DFT results

According to PBEsol on HSE06 geometries, the N–vacancy complex ($\mathrm{N_{O}}$–$\mathrm{Va_{Y}}$) in cubic Y$_2$O$_3$ (charge -1, spin 1/2, on the Y site with 6 O at a mean 2.28 Å, about C1 symmetry, nucleus: Y with 6 O at 2.24 to 2.33 Å, 5.0 Å from the atom with the most spin) (remark: this charge is never the stable one; the isotropic part lacks core polarization) has a ⁸⁹Y isotropic hyperfine coupling constant of -2.77 MHz and an axial component b of the ⁸⁹Y hyperfine tensor (where A∥ = a + 2b) of -0.29 MHz.